amorphous SiBCN with 8% H (modelled as Si28B24N54C8H10), reaction Si-C + HBr → Si-Br + H-C of one molecule with one Si-C bond, mean over 2 typical bonds
functional: r²SCAN on r²SCAN+rVV10 geometries
remark: the same calculation in r2SCAN+rVV10 missed its lab check on reaction energies; the glass is a bond-switching model; this glass's gap and easiest reactions may be those of defects; many such bonds gave no path
reaction energy relative to the gas-phase molecule and the pristine glass (negative = exothermic): -0.48 eV

amorphous Si3N4 with 4.3 NH2 and 4.3 NH per 100 Å² of surface, reaction NH2* + AcOH → OAc* + NH3 (AcOH = acetic acid), supercell area of 1.16 nm²
functional: r²SCAN+rVV10
remark: its edge-sharing tetrahedra may be unusually reactive; one patch of a glass that a learned potential made; the slab has a lower form
length of the Si-O bond created by the reaction, measured in the product: 1.69 angstrom

surface obtained from the bare (111) face of bixbyite-structured In2O3 by exchanging 6.8 O per nm² for 2 F apiece, cell area 1.78 nm²
functional: r²SCAN+rVV10
remark: a rebuilt layer, which a real surface needn't reach; from a provisional projection
average In-O back-bond ICOHP before surface modification (bonds that stay intact, surface In that receives 3 added F): -3.42 eV
bond-averaged ICOHP for intact back bonds from surface In with 3 added F to neighboring O, after modification: -3.61 eV

Si2H6(ads) → 2 SiH3(ads) on Mo(110) with 3.6 preadsorbed Br atoms per nm², A = 1.12 nm²
functional: harmonic transition-state theory on optB88-vdW//rev-vdW-DF2
remark: the same calculation in rev-vdW-DF2 missed its lab check on clean surfaces' barriers; it may split as it lands; only an estimate, as no saddle converged; further bonds break past the saddle
200 °C forward rate constant, log10(k/s⁻¹): 12.2
300 °C forward rate constant, log10(k/s⁻¹): 12.1
400 °C forward rate constant, log10(k/s⁻¹): 12.1

amorphous In-Ga-Zn oxide (In:Ga:Zn = 2:1:1), O atom (bonded to 3 In and 1 Zn; 2.67 Å from the defect) at interstitial H (charge -1; as H on metal; nearest metals Zn at 1.6 Å, In at 1.8 Å, In at 3.2 Å, In at 3.4 Å and Ga at 3.5 Å)
functional: DFT (r2SCAN)
remark: not checked against measurements; a learned potential made the glass; usually not the lowest form at this charge; includes a lasting rearrangement of the glass; without the cell's charged background, about 0.2 eV higher per unit of positive charge; with the core hole its sign may differ
O 1s XPS binding energy shift (initial-state approximation) referenced to the mean of all O sites in the defect-free film: -0.38 eV
initial-state chemical shift of the O 1s XPS binding energy from the same atom's defect-free value: -0.31 eV

the gas-phase ion-pair formation e⁻ + FeCl(CO) → FeCl⁻ + CO⁺ + e⁻
functional: ωB97M-V//ωB97X-D3(BJ)
remark: not checked against measurements
thermochemical reaction threshold ΔE(0 K): 14.01 eV

the gas-phase protolysis NbBr5 + HCl → NbBr4Cl + HBr
functional: ωB97X-D3(BJ)
entropy of reaction at 298 K and 1 bar: 7.7 J/(mol K)
ZPE correction to ΔH_rxn: -0.6 kJ/mol

one Mo atom on defect-free freestanding single-layer 1T-SnS2
functional: HSE06+rVV10 on r²SCAN+rVV10 geometries
remark: the same calculation in r2SCAN+rVV10 missed its lab check; may not be converged
Eb at the lowest-energy site, relative to the free atom (positive = bound): 5.90 eV
ETS − E_free atom for penetration through the sheet: -2.28 eV

pair of neutral Ca and Br atoms in vacuum, collision: head-on, energy: CM frame, electronic state: lowest found
functional: scalar-relativistic r²SCAN
remark: not checked against measurements
distance of closest approach at 1000 eV: 0.540 angstrom
distance of closest approach at 3000 eV: 0.3712 angstrom

gas-phase dissociation Rh(Me-amd)(CO) → Rh(CO) + Me-amd, Me-amd: N,N'-dimethylacetamidinato
functional: r²SCAN-D4//ωB97X-D3(BJ)
remark: not checked against measurements
bond dissociation energy D_0: 3.25 eV

SiH2Cl2/α-Al2O3(0001) (clean surface), 0.73 intact molecules per nm²
functional: ωB97M-V//r²SCAN+rVV10
remark: not checked against measurements; at best metastable, as a reacted form is lower in r2SCAN+rVV10
adsorption energy E_ads (negative = exothermic): -0.94 eV

gaseous MoO2F⁻, singlet, anion of: fluorodioxomolybdenum
functional: ωB97X-D3(BJ)
harmonic frequency ω_1 (of 6 modes, lowest first): 103 cm⁻¹
harmonic frequency ω_2 (of 6 modes, lowest first): 205 cm⁻¹
harmonic frequency ω_3 (of 6 modes, lowest first): 295 cm⁻¹
harmonic frequency ω_4 (of 6 modes, lowest first): 562 cm⁻¹
harmonic frequency ω_5 (of 6 modes, lowest first): 941 cm⁻¹
harmonic frequency ω_6 (of 6 modes, lowest first): 1001 cm⁻¹

Cu/Cu(111), single adatom at an A-type step with alternating Cu and In edge atoms
functional: transition-state theory on r²SCAN+rVV10
remark: this method missed its lab check on barriers; the adatom is metastable, as it's lower once it enters or rearranges the surface; the added element's arrangement is assumed; the prefactor is assumed, and may be tenfold off
step-edge exchange rate per path for adatom descent at 25 °C: 3e+09 s⁻¹
step-edge exchange rate per path for adatom descent at 100 °C: 1.1e+10 s⁻¹
step-edge exchange rate per path for adatom descent at 250 °C: 4.9e+10 s⁻¹

4H-SiC (P63mc), vacancy of Si next to interstitial O, in its lowest form at each charge
functional: hybrid DFT (HSE06)
remark: not checked against measurements
formation enthalpy change ΔHf of the defect (q = -1, EF = E_VBM) at -1.5% hydrostatic volumetric strain: 23 meV
formation enthalpy change ΔHf of the defect (q = -1, EF = E_VBM) at +1.5% hydrostatic volumetric strain: -31 meV
ΔE_form (-2% biaxial strain, (001) plane, q = -1, EF at VBM): -286 meV
ΔE_form (+2% biaxial strain, (001) plane, q = -1, EF at VBM): 26 meV
formation energy at -1% strain under [100] uniaxial stress relative to the unstrained crystal, charge state -1, energetically most favourable orientation, Fermi level at the valence band maximum: -231 meV
formation energy at +1% strain under [100] uniaxial stress relative to the unstrained crystal, charge state -1, energetically most favourable orientation, Fermi level at the valence band maximum: -74 meV

1,2,4-triazole adsorbed on W(110), with half a layer of O in threefold hollows (2×1), coverage 0.88 per nm², reacted: split into C2H2N3 (on W) and H (on W), 1 C-H bond opened
functional: r²SCAN+rVV10
remark: not checked against measurements; other products may be lower
reactive adsorption energy from the gas (negative if exothermic): -2.20 eV

low-density non-crystalline InGaZnO4 (mass density 5.53 g/cm³), Ga atom (bonded to 4 O; 3.55 Å from the defect) at an O vacancy (charge 0; the missing O was bonded to 2 In and 2 Zn; nearest metals In at 1.6 Å, In at 1.9 Å, Zn at 2.4 Å, Zn at 3.1 Å and Ga at 3.6 Å)
functional: DFT (r2SCAN)
remark: not checked against measurements; a learned potential made the glass; with the core hole its sign may differ
Ga 1s XPS binding energy shift (initial-state approximation) referenced to the mean of all Ga sites in the defect-free film: 0.52 eV
initial-state chemical shift of the Ga 1s XPS binding energy from the same atom's defect-free value: -0.01 eV

TiSi2(001) (Strukturbericht C54, clean surface), surface Ti atom (bonded to 8 Si, and to In of the adsorbate; 0.1 Å below the adsorbate-free surface's top heavy atom) beside reacted InMe3 (split into C2H6In (on Si and Ti) and CH3 (on Si)), surface coverage 0.64 nm⁻²
functional: r²SCAN ΔSCF on r²SCAN+rVV10 geometries
remark: its lab check passed, but had no case like this; the thin slab distorts; the surface is metastable, as it has a lower form; its calibration, in a metal, may not carry over; other products may be lower
Ti 2p3/2 BE (vs. EF, one-point calibration to experiment): 453.83 eV

formation of the SiCl2(OH)⁺/OH⁻ ion pair in electron collisions with free SiCl2(OH)2 molecules
functional: ωB97M-V//ωB97X-D3(BJ)
remark: not checked against measurements
thermochemical reaction threshold ΔE(0 K): 11.38 eV

titanium (P6_3/mmc), shear displacement of 1/3[-12-10] across the (10-10) slip plane, ε∥ = +2% (biaxial, in-plane, tension positive)
functional: LDA on r²SCAN geometries
remark: not checked against measurements
unstable stacking fault energy γ_usf with relaxation only normal to the slip plane: 338 mJ/m²

SiMe3(OMe) adsorbed on hydroxylated monoclinic HfO2(-111), with 2.3 terminal OH and 2.3 bridging OH per nm², coverage 0.76 per nm², reacted: split into SiC3H9 (on O) and CH3O (on Hf), 1 Si-O bond opened
functional: r²SCAN+rVV10
remark: not checked against measurements; other products may be lower
reactive adsorption energy from the gas (negative if exothermic): -1.47 eV

gas-phase ion-pair formation e⁻ + SiMe3(OEt) → SiMe2(OEt)⁺ + CH3⁻ + e⁻
functional: PBE0-D3(BJ)//ωB97X-D3(BJ)
remark: not checked against measurements
thermochemical reaction threshold ΔE(0 K): 9.84 eV

charge-compensated La-doped tetragonal Hf0.75Zr0.25O2 (P42/nmc) with La on 6.25% of cation sites and vacancies on 1.56% of O sites, zero pressure, one Hf23Zr7La2O63 SQS
functional: hybrid DFT (HSE06)
remark: not checked against measurements; the tetragonal cell is distorted, and is tetragonal only on average; the cell is held, and may deform if free
mean high-frequency relative permittivity: 4.47

pair of neutral O and Ba atoms in vacuum, zero of energy at infinitely separated atoms, lowest electronic state obtained
functional: scalar-relativistic ωB97M-V
remark: not checked against measurements
interaction energy ΔE_int at 0.5 Å: 869.9 eV
interaction energy ΔE_int at 0.6 Å: 497.4 eV
interaction energy ΔE_int at 0.7 Å: 303.9 eV
interaction energy ΔE_int at 0.8 Å: 189.1 eV
interaction energy ΔE_int at 0.9 Å: 113.9 eV
interaction energy ΔE_int at 1 Å: 66.07 eV

amorphous SiO2 with 4.1 OH per nm², band of the Hf-N stretch of N bonded to two C and Hf (mixed with the rock of CH3 bonded to C; 2 modes per cell) at the reacting site after the step O-H* + O-Hf(NEtMe)3* → (O)2Hf(NEtMe)2* + HNEtMe (earlier: Hf(NEtMe)4 binds at O-H and loses NEtMe as HNEtMe), 1.5 nm² cell
functional: DFT-PBEsol
remark: not checked against measurements; one small patch, and a learned potential made the glass; the product may have lower forms; rough, from few k-points
infrared band strength per cell, summed over the two in-plane axes: 38 km/mol

surface reaction Al(CH3)3Cl(ads) + CoCl(ads) → Al(CH3)2Cl(ads) + Co(CH3)Cl(ads) on Al/Co-terminated CoAl(110)
functional: optB88-vdW//rev-vdW-DF2
remark: this method puts whole depositions too far uphill; the program warned about an electronic state
surface reaction energy ΔE, each adsorbate in its own cell: -0.44 eV

monoclinic zirconia, C-H pair (C_O–H_i), charge 0, spin 1/2, on the O site with 3 Zr at a mean 2.09 Å, about C1 symmetry, nucleus: O with 4 Zr at 2.16 to 2.27 Å, 2.88 Å from the atom with the most spin
functional: DD-PBE0 on HSE06 geometries
remark: this charge is never the stable one
¹⁷O isotropic hyperfine coupling constant: -11.6 MHz
anisotropic ¹⁷O hyperfine coupling constant b (A∥ = a + 2b): -4.30 MHz
electric quadrupole interaction constant eQV_zz/h of O-17: -0.72 MHz
spin density integrated over the atom's Voronoi cell: 0.031 electrons

wurtzite ZnO (P63mc), F on O's site, charge +1, no free-carrier scattering, 1e20 defects/cm³, averaged over directions
functional: r²SCAN + T-matrix and Boltzmann transport
remark: this method missed its lab check on dopants that give free carriers; the defect's scattering is probably a little low
lattice thermal conductivity κL at 300 K for a boundary mean free path of 20 nm: 9.83 W/mK
lattice thermal conductivity κL at 300 K for a boundary mean free path of 100 nm: 18.5 W/mK
lattice thermal conductivity κL at 300 K for a boundary mean free path of 1000 nm: 29.9 W/mK

one N atom replacing one O atom in amorphous In-Zn oxide (In:Zn atomic ratio 1:5), site: O, original bonds: Zn 1.95/1.96/1.96/2.01 Å, Fermi level: CBM, reference states: ½N2 and ½O2
functional: hybrid DFT (HSE06)
remark: a learned potential made the glass; not checked against measurements, and a related check on crystals missed; a single hole may be bound too weakly; one site in one model
E^f (q = 0): 4.86 eV

amorphous Ga-Zn-O with Ga:Zn = 1:5, Zn atom (bonded to 4 O; 3.24 Å from the defect) at interstitial H (charge -1; as H on metal; nearest metals Zn at 1.6 Å, Zn at 1.7 Å, Zn at 3.2 Å, Zn at 3.2 Å and Zn at 3.2 Å)
functional: LAK on r²SCAN geometries
remark: such values missed their lab check; a learned potential made the glass; usually not the lowest form at this charge
electric quadrupole interaction constant C_Q(⁶⁷Zn): -24.8 MHz

Ru (P63/mmc), free-standing 0.7 nm thick (10-10) film, 6 atomic layers, both faces Ru-terminated and cut 0.78 Å above the next layer, with 8.7 N atoms/nm² adsorbed in an ordered layer on the top face, 300 K, current along [1-210]
functional: RPBE on rescaled r²SCAN geometries
remark: not checked against measurements; functionals differ widely on its moments
width-normalized ballistic conductance: 11.1 G₀/nm
ballistic conductance per unit area: 1.21 ×10¹⁵ S/m²
ratio of ballistic conductance per cross-sectional area to that of the bulk: 0.840
σ/σ_bulk (same constant τ): 0.578
majority-spin fraction of the ballistic conductance: 51 %
G_bal/G_bal,clean along the same crystal direction: 0.692

amorphous In-Ga-Zn oxide (In:Ga:Zn = 4:1:1), O atom (bonded to 4 In at 2.11 to 2.64 Å), defect-free, quenched sample 4
functional: r²SCAN with semicore states
remark: such values missed their lab check; a learned potential made the glass
C_Q(¹⁷O): -2.17 MHz

diamond cubic Si (Fd-3m), Au on Si's site next to In on Si's site, net spin 1 μB at charge -1 and 0 μB at charge -2
functional: HISS
remark: this method missed its lab check
transition level ε(-/2-) measured from the VBM: 1.28 eV
transition level ε(-/2-) measured down from the CBM: 0.14 eV